At the r²SCAN+rVV10 level, GeCl<sub>4</sub> on fluorinated monoclinic HfO<sub>2</sub>(-111) with 18.3 F/nm² (molecularly adsorbed at 0.76 per nm²) (remark: the surface is metastable, as it has a lower form) shows a minimum nonbonded Cl(ads)···Hf(surf) distance of 3.75 Å and a largest adsorption-induced change in Ge-Cl bond length of 0.020 Å.